Computed values

crystal	space group	theory	remark	result
Sb4Se3	#166	r²SCAN + spin-orbit coupling	The undoped crystal's own electrons and holes change the coefficient by 10 μV/K or more up to 10²⁰ per cm³ at 300 K, up to 10²⁰ at 600 K and up to 10²⁰ at 900 K, and the second set's often at heavier doping and lower temperature too. Those values, of which some even have their sign reversed, hang on the overlap, and on giving electrons and holes the same relaxation time. r2SCAN can close a real gap. HSE06 gives these bands no gap	Seebeck coefficient at zero doping and T = 900 K -7 uV/K
Nb2PdS6	#12	HSE06 + spin-orbit coupling	-	Seebeck coefficient at zero doping and T = 600 K -4 uV/K
VRuAs	#216	HSE06 + spin-orbit coupling	-	Seebeck coefficient at zero doping and T = 600 K -25 uV/K; Seebeck coefficient at zero doping and T = 900 K 10 uV/K
Ba6Te5Se	#12	HSE06 + spin-orbit coupling	-	Seebeck coefficient at zero doping and T = 900 K -359 uV/K
SrB2C2	#140	HSE06 + spin-orbit coupling	-	Seebeck coefficient at zero doping and T = 600 K 116 uV/K; Seebeck coefficient at zero doping and T = 900 K 50 uV/K
SrSn3Se4	#6	r²SCAN + spin-orbit coupling	The undoped crystal's own electrons and holes change the coefficient by 10 μV/K or more up to 10¹⁸ per cm³ at 900 K, and the second set's often at heavier doping and lower temperature too. Those values hang on the gap, and on giving electrons and holes the same relaxation time. r2SCAN usually makes a gap too narrow. HSE06 gives these bands a gap of 0.83 eV	intrinsic S at T = 300 K along the principal axis with the smallest σ -1082 uV/K
BaSrCu2S2F2	#99	r²SCAN + spin-orbit coupling	-	thermopower S (undoped, a direction, 900 K) -612 uV/K; undoped c-axis Seebeck coefficient at 900 K -1250 uV/K
YInS2	#160	r²SCAN + spin-orbit coupling	-	thermopower S (undoped, a direction, 600 K) -9 uV/K